First-principles data

Li2GeSiO2N2 in Pmn21; HSE; magnetic moment 0.00 Bohr magnetons per atom
SiO4S in P21/c; r²SCAN+rVV10; magnetic moment 0.00 Bohr magnetons per atom
Ba2SnSbO6 in R3m; r²SCAN+rVV10; magnetic moment 0.00 Bohr magnetons per atom
Ho2CsTe3 in R3m; r²SCAN (remark: 4f moments left out); magnetic moment 0.00 Bohr magnetons per atom
InRe3Y2 in R-3m; revTPSS; magnetic moment 0.00 Bohr magnetons per atom
TiZr5Hf6Ba12O36 in P-3m1; r²SCAN; magnetic moment 0.00 Bohr magnetons per atom
TiHfN2 in R-3m; GGA-PBEsol; magnetic moment 0.00 Bohr magnetons per atom
CsBaSb in Pnma; r²SCAN; magnetic moment 0.00 Bohr magnetons per atom
TaTiCN in P4/mmm; r²SCAN; magnetic moment 0.00 Bohr magnetons per atom
AlGaCd2Ag2Te3Se3 in P1; r²SCAN; magnetic moment 0.00 Bohr magnetons per atom
Ta3AlO6 in P63/mcm; r²SCAN; magnetic moment 0.00 Bohr magnetons per atom
AgTaSi2O7 in P4bm; r²SCAN; magnetic moment 0.00 Bohr magnetons per atom
CaSr2SbO6 in P21/c; r²SCAN (remark: the magnetic order is undecided); magnetic moment 0.10 Bohr magnetons per atom
Mn2LuPbTe8 in P3m1; r²SCAN+rVV10 (remark: the magnetic order is undecided); magnetic moment 0.00 Bohr magnetons per atom
MgCdZr8N12 in P2/m; r²SCAN; magnetic moment 0.00 Bohr magnetons per atom
AcKS2 in R-3m; r²SCAN+rVV10; magnetic moment 0.00 Bohr magnetons per atom
NiBaO2 in Cmcm; r²SCAN+U+rVV10; magnetic moment 0.00 Bohr magnetons per atom
Zr5Al2O13 in P2/m; r²SCANh; magnetic moment 0.00 Bohr magnetons per atom
SnZnTe2 in R3m; HSE; magnetic moment 0.00 Bohr magnetons per atom
GaCd2KTe4 in I-42m; HSE06+D3; magnetic moment 0.00 Bohr magnetons per atom
NaHCl2 in R-3m; r²SCAN+rVV10; magnetic moment 0.00 Bohr magnetons per atom
Mg7Na2K5H8F13 in P-4m2; r²SCAN; magnetic moment 0.00 Bohr magnetons per atom
Ir8MgSc4Lu3 in Pmmm; r²SCAN; magnetic moment 0.00 Bohr magnetons per atom
La3Ag3Sc4Ge6O24 in I4122; r²SCAN; magnetic moment 0.00 Bohr magnetons per atom
CsAg3Hg2SnAs4Se12 in P1; r²SCAN+rVV10; magnetic moment 0.00 Bohr magnetons per atom
potassium auride oxide in Pm-3m; r²SCAN; magnetic moment 0.00 Bohr magnetons per atom
Sr2AgInAs2H2 in P-4m2; r²SCAN; magnetic moment 0.00 Bohr magnetons per atom
Tl3SbS3 in R3m; r²SCAN+rVV10; magnetic moment 0.00 Bohr magnetons per atom
BaCu2Zn9 in I41/amd; r²SCAN; magnetic moment 0.00 Bohr magnetons per atom
nitrogen trifluoride in P213; rev-vdW-DF2; magnetic moment 0.00 Bohr magnetons per atom
Cd4Se3S in Pmn21; r²SCAN; magnetic moment 0.00 Bohr magnetons per atom
Zr8N5 in P-4m2; r²SCAN; magnetic moment 0.00 Bohr magnetons per atom